Simulation summary

| Compound | Symmetry | Method | Result |
|---|---|---|---|
| LaBaON | Pmc2_1, no. 26 | r²SCAN | quadrupole coupling size (La) 39.7 MHz; highest NQR line (La) 7.60 MHz; field gradient Vzz (O) -0.56 ×10²¹ V/m²; field gradient's asymmetry (O) 0.73; quadrupole coupling size (O) 0.346 MHz; highest NQR line (O) 0.096 MHz |
| MgNaSbS3 | P2_1/m, no. 11 | r2SCAN+rVV10 | energy above hull 58 meV/atom; cohesive energy 3.55 eV/atom; density 3.54 g/cm³; formation energy with spin-orbit coupling -1.045 eV/atom |
| Ru2NiHfB | P4/mmm, no. 123 | r²SCAN | wavelength (dip in reflectance) 430 nm; reflectance (dip in reflectance) 48 % |
| SnTiZr2 | P4/mmm, no. 123 | r²SCAN | volume 21.3 Å³ per atom |